First-principles data

[r2SCAN meta-GGA] RhBi2 (P21/c): shortest bond length from Rh to its first coordination sphere = 2.694 Å, longest Rh–neighbour distance in the first coordination sphere = 2.792 Å